First-principles data

Ta (Im-3m), H trapped at a vacancy, H next to 5 Ta, including the vacancy's formation, H taken from H2 gas by r2SCAN meta-GGA (remark: not checked against measurements) -> E_sol (no ZPE) 2.30 eV, ZPE-corrected solution energy 2.31 eV
Ta4N5 (I4/m, No. 87), substitutional silver on the tantalum site by PBEsol on r²SCAN geometries (remark: not checked against measurements) -> solution energy of Ag relative to bulk Ag and bulk Ta 5.58 eV
Rh_i in amorphous HfSiO4, q = +1 e, Fermi level in mid-gap, arithmetic mean over the global-minimum sites of the cells by PBEsol on r²SCAN geometries (remark: not checked against measurements; a learned potential made the glass) -> incorporation energy with respect to bulk Rh 3.33 eV, solution energy with a gas-phase Rh atom as reference -3.35 eV
MoP (molybdenum phosphide) (P-6m2, No. 187), substitutional ruthenium on the phosphorus site, chemical-potential range limited by precipitation of the pure elements or by vacancies forming spontaneously, without other compounds as competing phases by RPBE on r²SCAN geometries (remark: not checked against measurements) -> defect formation energy of dissolved Ru, Mo-rich chemical potentials, bulk Ru reference 2.98 eV, defect formation energy of dissolved Ru, P-rich chemical potentials, bulk Ru reference 4.24 eV
WN (tungsten mononitride) (Pm-3m, No. 221), silver interstitial by r2SCAN meta-GGA (remark: not checked against measurements; it pushes an atom of W off its site) -> E_sol(Ag) vs. bulk Ag 5.14 eV
one extra Al atom in porous carbon-doped silicon oxide (SiCOH) with two methyl groups for each three Si, total cell charge 0, mean over cells of the lowest-energy site by r²SCAN+rVV10 on r²SCAN geometries (remark: not checked against measurements; the glass is a bond-switching model) -> incorporation energy with respect to bulk Al 2.13 eV, solution energy with a gas-phase Al atom as reference -1.61 eV
amorphous phase of Ga2O3, one H2O molecule, lowest-energy interstitial site of one cell, centre 2.24 Å from the nearest pristine host atom, shortest contact with the host H···O 1.68 Å by r²SCAN on r²SCAN+rVV10 geometries (remark: not checked against measurements; a learned potential made the glass; for the intact gas, which may also react with the glass) -> gas insertion energy E_ins (w.r.t. the free gas, negative for binding) -0.16 eV
Ru_i in amorphous Zn2SiO4, total cell charge 0, mean over cells of the lowest-energy site by r²SCAN+rVV10 on r²SCAN geometries (remark: not checked against measurements; a learned potential made the glass) -> incorporation energy with respect to bulk Ru 2.95 eV, solution energy with a gas-phase Ru atom as reference -3.73 eV
densified amorphous SiO2, one Ne atom, at one cell's lowest site, centred 2.63 Å from the nearest atom of the undisturbed glass, closest contact Ne to O 2.71 Å by r²SCAN on r²SCAN+rVV10 geometries (remark: not checked against measurements; the glass is a bond-switching model) -> gas insertion energy E_ins (w.r.t. the free gas, negative for binding) 0.05 eV
TiSi2 (Fddd), Fe on Ti's site by optB86b-vdW on r²SCAN geometries (remark: not checked against measurements) -> solution energy of Fe relative to bulk Fe and bulk Ti 1.47 eV
Rh (metallic rhodium) (Fm-3m, No. 225), substitutional silicon atom by r2SCAN meta-GGA (remark: not checked against measurements) -> E_sol(Si) vs. bulk Si -1.44 eV
organosilicate glass (SiCOH) with CH2 as a quarter of its bridges (modelled as Si32C16O48H32), one HCl molecule, at one cell's lowest site, centred 2.78 Å from the nearest atom of the undisturbed glass, closest contact H to O 1.92 Å by r²SCAN on r²SCAN+rVV10 geometries (remark: not checked against measurements; the glass is a bond-switching model) -> gas insertion energy E_ins (w.r.t. the free gas, negative for binding) -0.27 eV
an extra Cu atom in amorphous Sc2O3, charge 0, mean over cells' lowest sites by DD-PBE0 on r²SCAN geometries (remark: not checked against measurements; a learned potential made the glass; charge or spin leaves the guest in some cells) -> solution energy with a gas-phase Cu atom as reference -0.59 eV
Ta2N (ditantalum nitride) (P-31m, No. 162), substitutional manganese on the tantalum site by PBEsol on r²SCAN geometries (remark: not checked against measurements) -> solution energy of Mn relative to bulk Mn and bulk Ta 1.74 eV
Na_i in CDO (SiCOH), CH3/Si = 2/3, total cell charge 0, mean over cells of the lowest-energy site by DD-PBE0 on r²SCAN geometries (remark: not checked against measurements; the glass is a bond-switching model; charge or spin leaves the guest in some cells) -> solution energy with a gas-phase Na atom as reference 0.32 eV
Cu (copper) (Fm-3m, No. 225), sulfur interstitial, S absorbed from S2 gas into its preferred site, coordinated to 6 Cu by RPBE on rescaled r²SCAN geometries (remark: not checked against measurements) -> E_sol (no ZPE) 2.02 eV, solution energy E_sol with r²SCAN ZPE 2.06 eV
Al3Sc (scandium trialuminide) (Pm-3m, No. 221), chlorine trapped by the scandium vacancy, vacancy creation plus Cl insertion beside 12 Al, HCl dissociating to supply Cl and give off H2, removed Sc at the pure element's chemical potential by RPBE on rescaled r²SCAN geometries (remark: not checked against measurements) -> E_sol (no ZPE) 3.92 eV, solution energy E_sol with r²SCAN ZPE 3.90 eV
Sn_i in amorphous Ti37Al27C36, starting positions at the largest voids, after relaxation, mean over sites by r2SCAN meta-GGA (remark: not checked against measurements; a learned potential made the glass) -> incorporation energy with respect to bulk Sn 1.34 eV
amorphous phase of AlN, one He atom, lowest-energy interstitial site of one cell, centre 2.09 Å from the nearest pristine host atom, shortest contact with the host He···Al 2.13 Å by r²SCAN on r²SCAN+rVV10 geometries (remark: not checked against measurements; a learned potential made the glass) -> gas insertion energy E_ins (w.r.t. the free gas, negative for binding) 0.71 eV
V2N (P-31m), Al on V's site, rich limits set by the pure elements or spontaneous vacancies, ignoring other compounds by optB86b-vdW on r²SCAN geometries (remark: not checked against measurements) -> defect formation energy of dissolved Al, V-rich chemical potentials, bulk Al reference 1.25 eV, defect formation energy of dissolved Al, N-rich chemical potentials, bulk Al reference -0.39 eV
W2C (tungsten semicarbide) (P-31m, No. 162), substitutional ruthenium on the carbon site, lowest-energy inequivalent site by PBEsol on r²SCAN geometries (remark: not checked against measurements) -> solution energy of Ru relative to bulk Ru and diamond 4.79 eV
Mg_i in amorphous Si2N2O, total cell charge 0, mean over cells of the lowest-energy site by DD-PBE0 on r²SCAN geometries (remark: not checked against measurements; a learned potential made the glass; the guest binds to a flaw of the glass in some cells; the glass settled further in some cells) -> solution energy with a gas-phase Mg atom as reference -2.33 eV
MoSi2 (I4/mmm), W on Si's site, rich limits set by the pure elements or spontaneous vacancies, ignoring other compounds by PBEsol on r²SCAN geometries (remark: not checked against measurements; may not be converged with the cell's size) -> defect formation energy of dissolved W, Mo-rich chemical potentials, bulk W reference 2.89 eV, defect formation energy of dissolved W, Si-rich chemical potentials, bulk W reference 3.79 eV
an extra Cu atom in amorphous SiO2, charge 0, mean over cells' lowest sites by PBEsol on r²SCAN geometries (remark: not checked against measurements; a learned potential made the glass) -> incorporation energy with respect to bulk Cu 3.62 eV, solution energy with a gas-phase Cu atom as reference -0.45 eV